First-principles data

CsKTl₂Se₄ (#97), I422 configuration, 33% heteroatomic pairs
functional: PET-MAD-S 1.6+D3(BJ) (machine-learned potential)
energy relative to the I422 ordering with 100% unlike pairs: -5.702 meV atom⁻¹